Calculated properties

With r²SCAN, we obtain for cubic Pd7Fe (#225) (remark: without LO-TO splitting) a top zone-centre optical mode of 237 1/cm.

With optB88-vdW, we obtain for rhombohedral SrClBr (#166) (remark: without LO-TO splitting) a top zone-centre optical mode of 179 1/cm.

With MACE-MPA-0 (machine-learned potential), we obtain for rhombohedral Hf2W3Mn (#166) (remark: without LO-TO splitting) a top zone-centre optical mode of 262 1/cm.

With PET-MAD-S 1.6 (machine-learned potential), we obtain for rhombohedral Pb2CdSn2S5 (#166) (+1.5% isotropic strain within the (0001) plane) (remark: without LO-TO splitting) a top zone-centre optical mode of 246 1/cm.

Calculations on orthorhombic In2Al2NP3 (#25) with PBEsol (remark: without LO-TO splitting) yield a top zone-centre optical mode of 644 1/cm.

Calculations on RuSbAs (Pmn21) with HSE06 (remark: without LO-TO splitting) yield a top zone-centre optical mode of 287 1/cm.

With PET-OMat-S (machine-learned potential), we obtain for orthorhombic Cs2HgBr (#63) (remark: without LO-TO splitting) a top zone-centre optical mode of 72 1/cm.

With PET-OMat-S (machine-learned potential), we obtain for rhombohedral NaGeAs (#160) (remark: without LO-TO splitting) a top zone-centre optical mode of 260 1/cm.